Compound; Symmetry; Case; Method; Remark; Energy of substitution [eV]
MgSrZn; No. 187; substitutional Cd impurity at the Zn site (Cd(Zn)), 1 out of 12; PBEsol; -; -0.3
V3Ni; Pm-3n; Pb substituting for V, 1 in 24; PBEsol; -; 1.8
AlGa₃Sb₄; No. 115; substitutional Zn impurity at the Ga site (Zn(Ga)) (site 1 of 2), 1 out of 12; PET-OMAD-S (machine-learned potential); -; 0.4
N₄Ti₃Zr; No. 139; substitutional B impurity at the N site (B(N)) (next to 4 Ti and 2 Zr), 1 out of 16; PBEsol; -; 2.8
BaCl₄Sr; No. 166; substitutional O impurity at the Cl site (O(Cl)) (10-fold site), 1 out of 16; r2SCAN; -; 2.3
Se₄SnZn₂; No. 121; substitutional Ti impurity at the Sn site (Ti(Sn)), 1 out of 5; PBEsol; -; -1.3
MgScZr2C; P4/mmm; Si substituting for C, 1 in 6; HSE06; -; 2.3
Ba₂O₆RuTa; No. 123; substitutional P impurity at the O site (P(O)) (next to 2 Ta), 1 out of 24; SevenNet-l3i5 (machine-learned potential); -; 6.5
Al₃Cu₂; No. 164; substitutional Pb impurity at the Cu site (Pb(Cu)), 1 out of 12; r2SCAN-L; -; 3.4
AmSb; No. 166; substitutional Pb impurity at the Sb site (Pb(Sb)), 1 out of 14; MS-PBEl; doubtful: it includes the strain energy of another functional's geometry; 1.3
Nb₂O₅; No. 2; substitutional Co impurity at the Nb site (Co(Nb)), 1 out of 8; PBEsol; doubtful: it relaxed to a cell whose proportions differ from the given one's by over 8%; 8.9
1T-S₂Ta; -; substitutional Ru impurity at the Ta site (Ru(Ta)), 1 out of 9; r2SCAN+rVV10; -; 1.5
CuHg2InS4; Pmn21; Si substituting for In, 1 in 4; r2SCAN; -; 1.1
Al₂GaInP₄; No. 82; substitutional Ge impurity at the Al site (Ge(Al)) (site 2 of 2), 1 out of 10; r2SCAN; -; 2.5
Be₂STe₃Zn₂; No. 115; substitutional Au impurity at the Be site (Au(Be)), 1 out of 8; PET-OMat-S (machine-learned potential); -; 1.0
B2 AlFe; -; substitutional W impurity at the Al site (W(Al)), 1 out of 16; mBEEF; doubtful: it includes the strain energy of another functional's geometry; -1.0
stannite Cu2ZnSiTe4; I-42m; Pb substituting for Cu, 1 in 8; SOGGA11; doubtful: it includes the strain energy of another functional's geometry; 1.8
pyrite-type O₂Zn; -; substitutional Cd impurity at the Zn site (Cd(Zn)), 1 out of 16; SevenNet-l3i5+D3(BJ) (machine-learned potential); -; 0.9
elpasolite F₆NaRb₂Ti; -; substitutional O impurity at the F site (O(F)), 1 out of 24; SevenNet-l3i5 (machine-learned potential); -; 0.1
AsBiSc₂Zr₂; No. 107; substitutional Pb impurity at the Bi site (Pb(Bi)), 1 out of 5; HSE06; -; 0.5
AlO₄W; No. 65; substitutional La impurity at the W site (La(W)), 1 out of 4; PBEsol; -; -1.8
GeRh₂SiSr₂; No. 99; substitutional Ca impurity at the Sr site (Ca(Sr)) (next to 4 Rh and 4 Si), 1 out of 8; PBEsol; -; -0.1
Cd3Hg2Se5; Cm; Ag substituting for Cd (site 2 of 2), 1 in 9; AM05; doubtful: it includes the strain energy of another functional's geometry; 1.5
Bi₅SbTe₉; No. 156; substitutional Zr impurity at the Bi site (Zr(Bi)) (site 4 of 5), 1 out of 15; HSE06+D3(BJ); doubtful: it includes the strain energy of another functional's geometry; -1.3
AlCuI₄; No. 82; substitutional In impurity at the Al site (In(Al)), 1 out of 5; HSE06; -; 0.7
Ir₃Si; No. 140; substitutional Co impurity at the Si site (Co(Si)), 1 out of 8; PBEsol; -; 2.9
corundum-type O₃Ti₂; No. 167; substitutional vanadium impurity at the Ti site, 1 out of 16; r2SCAN+D3(BJ)-ATM; doubtful: it includes the strain energy of another functional's geometry; 1.0
Nb13Pd3; Amm2; Mo substituting for Nb (site 5 of 7), 1 in 26; r2SCAN; -; 0.2
LaPd₄Se₂; No. 136; substitutional Cl impurity at the Se site (Cl(Se)), 1 out of 8; PBEsol; -; 0.9
CaIrLa; No. 62; substitutional Sr impurity at the Ca site (Sr(Ca)), 1 out of 8; SevenNet-0 (machine-learned potential); -; 0.2
Mg₃MnO₄; No. 65; substitutional Ni impurity at the Mn site (Ni(Mn)), 1 out of 8; PBEsol; -; 1.2
Rb4KF5; I4/m; Sr substituting for Rb, 1 in 12; r2SCAN; -; 0.2